Compound; Case; Functional; Remark; κL reduction at 300 K [%]; Additional thermal resistivity at 300 K [m K/kW]
4H-SiC; Ru substituting for C (Ru(C)), 4H polytype, quasi-cubic C site, charge q = 0, defect density 1 × 10²⁰ cm⁻³, orientation-averaged; PBEsol (partly with r2SCAN force constants) + T-matrix and Boltzmann transport; "the same calculation in r2SCAN missed its lab check; from a small supercell, whose images affect the defect strongly"; 66; 4.6